compound  space group  case  functional  remark  result
Cd3Zn3Se2Te4  P3m1  +1% uniaxial strain along [1-100]  PBE  -  energy relative to the unstrained structure 0.416 meV atom⁻¹; uniaxial stress (tension positive) 0.471 GPa
LaLuO3  P3m1  +0.8% biaxial strain in the (0001) plane  PBEsol  -  energy relative to the unstrained structure 1.424 meV atom⁻¹; direction-averaged in-plane stress σ_ip (positive for tension) 2.163 GPa
Sn3Si7  R3m  -2.4% biaxial strain in the (0001) plane  LDA  -  energy relative to the unstrained structure 15.14 meV atom⁻¹; direction-averaged in-plane stress σ_ip (positive for tension) -4.372 GPa
CrSi2  P6422  -2.25% biaxial strain in the (0001) plane, other dimensions held  PBEsol  -  energy relative to the unstrained structure 20.42 meV atom⁻¹; direction-averaged in-plane stress σ_ip (positive for tension) -13.26 GPa
wurtzite cadmium oxide  -  (11-20)-plane biaxial strain: -2%  PBE  -  energy relative to the unstrained structure 3.121 meV atom⁻¹; direction-averaged in-plane stress σ_ip (positive for tension) -1.382 GPa
LiF2H  R-3m  (0001)-plane biaxial strain: -2%  revPBE+D3(BJ)  -  energy relative to the unstrained structure 1.797 meV atom⁻¹; direction-averaged in-plane stress σ_ip (positive for tension) -1.701 GPa
HfZr4O10  I4/mmm  (001)-plane biaxial strain: -1.5%  SevenNet-l3i5+D3(BJ) (machine-learned potential)  -  energy relative to the unstrained structure 7.272 meV atom⁻¹; direction-averaged in-plane stress σ_ip (positive for tension) -6.722 GPa
tungsten disulfide  P63/mmc  uniaxially strained by +3% along [11-20], zero transverse strain  RPBE  doubtful: it includes the strain energy of another functional's geometry  energy relative to the unstrained structure -9.855 meV atom⁻¹
ceria (CeO2)  Fm-3m  +1.5% uniaxial strain along [111]  PBE+D3  -  energy relative to the unstrained structure 1.282 meV atom⁻¹; uniaxial stress (tension positive) 2.044 GPa
SnGeS2Se2  -  sheet, uniaxial ε = +1% along the shortest lattice translation  MACE-MPA-0 (machine-learned potential)  -  energy relative to the unstrained structure 0.644 meV atom⁻¹; 2D uniaxial stress σ (positive in tension) 0.525 N/m
antiperovskite Ti3InN  -  uniaxial strain ε = +0.75% along [110]  SevenNet-0+D3(BJ) (machine-learned potential)  -  energy relative to the unstrained structure 0.390 meV atom⁻¹; uniaxial stress (tension positive) 1.146 GPa
TiSe2O6  P21/c  +1.6% biaxial strain in the (001) plane, other dimensions held  MACE-MPA-0 (machine-learned potential)  -  energy relative to the unstrained structure 2.934 meV atom⁻¹; direction-averaged in-plane stress σ_ip (positive for tension) 1.873 GPa
WMo7  P2/m  (100)-plane biaxial strain: +2.4%  LDA  doubtful  energy relative to the unstrained structure 22.75 meV atom⁻¹
β-cesium lead iodide  -  (001)-plane biaxial strain: +2%  PET-MAD-S 1.6+D3(BJ) (machine-learned potential)  -  energy relative to the unstrained structure 3.772 meV atom⁻¹; direction-averaged in-plane stress σ_ip (positive for tension) 0.598 GPa
HfNiGe2  Pmn21  -2.4% uniaxial strain along [001]  SevenNet-0 (machine-learned potential)  -  energy relative to the unstrained structure 2.423 meV atom⁻¹; uniaxial stress (tension positive) -1.911 GPa
Sn3GeO8  C2/m  -2.4% uniaxial strain along [010], other dimensions held  rigid-ion Morse (force field)  -  energy relative to the unstrained structure 9.705 meV atom⁻¹; uniaxial stress (tension positive) -11.78 GPa
GeScSbSe4  I-4m2  +2.4% uniaxial strain along [001]  PET-OMat-S (machine-learned potential)  -  energy relative to the unstrained structure 4.662 meV atom⁻¹; uniaxial stress (tension positive) 2.334 GPa
Sc6GaN7  Immm  -0.5% biaxial strain in the (001) plane  SevenNet-l3i5 (machine-learned potential)  -  energy relative to the unstrained structure 0.752 meV atom⁻¹; direction-averaged in-plane stress σ_ip (positive for tension) -2.141 GPa
Hf4NbN5  I4/mmm  (100)-plane biaxial strain: -2.4%  PBE  -  energy relative to the unstrained structure 21.83 meV atom⁻¹; direction-averaged in-plane stress σ_ip (positive for tension) -13.17 GPa
Sc3InAl2N6  Cm  (001)-plane biaxial strain: +0.75%  PBEsol  -  energy relative to the unstrained structure 1.830 meV atom⁻¹; direction-averaged in-plane stress σ_ip (positive for tension) 3.700 GPa
Sc2InN3  I4/mmm  uniaxial strain ε = -0.75% along [001]  PBE  -  energy relative to the unstrained structure 0.542 meV atom⁻¹; uniaxial stress (tension positive) -1.877 GPa
Li5TaO5  C2/m  +1.6% uniaxial strain along [100], other dimensions held  rSCAN  -  energy relative to the unstrained structure 1.153 meV atom⁻¹; uniaxial stress (tension positive) 2.768 GPa
Ga3AlN4  Pm  uniaxial strain ε = -1.2% along [010]  PET-OMAD-S+D3(BJ) (machine-learned potential)  -  energy relative to the unstrained structure 1.380 meV atom⁻¹; uniaxial stress (tension positive) -3.383 GPa
In4GaP2As3  Imm2  (100)-plane biaxial strain: +2%  PBE  -  energy relative to the unstrained structure 7.344 meV atom⁻¹; direction-averaged in-plane stress σ_ip (positive for tension) 2.152 GPa